Q: What does DD-PBE0 + transition-state theory with r2SCAN prefactors give for H interstitial in 1:1:2 (In:Ga:Zn) amorphous In-Ga-Zn oxide (model 3 (162 atoms/cell)) (remark: a learned potential made the glass; the activation energy is too high, to judge by measurements)?
A: The activation energy of the defect's diffusivity (charge +1, 100 to 400 °C) is 0.91 eV and the log10 of the diffusivity's Arrhenius prefactor in cm²/s (charge +1, 100 to 400 °C) is -1.9.